DFT results

When an interstitial Mo atom in As1 Ga1 (total spin moment of 2 μB in the +2 charge state and 1 μB in the +1 charge state) is calculated with HSE06 + one-dimensional multiphonon theory (remark: from an extrapolated curve; such values missed their lab check badly, and real capture can be far faster), the direct multiphonon capture cross-section at 300 K (hole capture at charge +1) is 2.6e-16 cm², the direct multiphonon capture cross-section at 150 K (hole capture at charge +1) is 3.4e-17 cm², the direct multiphonon capture cross-section at 450 K (hole capture at charge +1) is 6.3e-16 cm², the direct multiphonon capture coefficient at 300 K (hole capture at charge +1) is 4.1e-09 cm³/s and the activation energy of the capture cross-section near 300 K (hole capture at charge +1) is 0.07 eV.

When an interstitial H atom in c-BN (spin-polarized, total moment 1 μB at charge state 0 and 0 μB at charge state -1, not the lowest-energy structure but a metastable one at charge state 0) is calculated with r2SCAN + one-dimensional multiphonon theory with HSE06 coupling (remark: from an extrapolated curve; other routes probably dominate; such values missed their lab check badly, and real capture can be far faster), the direct multiphonon capture cross-section at 300 K (hole capture at charge -1) is 2.6e-17 cm².

We ran HISS + one-dimensional multiphonon theory with HSE06 coupling on a vacancy of Zn in InGaZnO4 (space group P2/m) (with its cations ordered, net spin 0 μB at charge 0 and 1 μB at charge -1, in a metastable form at charge 0) (remark: one charge is never the lowest (negative U); may be a broken-symmetry spin state; the carrier's state changes on the way, so the curve is extrapolated; the carrier changes its orbital on the way; from an extrapolated curve; other routes probably dominate; such values missed their lab check badly, and real capture can be far faster) and found that its direct multiphonon capture cross-section at 300 K (electron capture at charge 0) is 5e-24 cm².

We ran HSE06 + one-dimensional multiphonon theory on the S–In complex (S(Si)–In(Si)) in Si (total spin moment of 0 μB in the +1 charge state and 1 μB in the 0 charge state) (remark: from an extrapolated curve; other routes probably dominate; such values missed their lab check badly, and real capture can be far faster) and found that its direct multiphonon capture cross-section at 300 K (electron capture at charge +1) is 5.9e-15 cm², its direct multiphonon capture cross-section at 150 K (electron capture at charge +1) is 2e-15 cm², its direct multiphonon capture cross-section at 450 K (electron capture at charge +1) is 1e-14 cm², its direct multiphonon capture coefficient at 300 K (electron capture at charge +1) is 1.2e-07 cm³/s and its activation energy of the capture cross-section near 300 K (electron capture at charge +1) is 0.04 eV.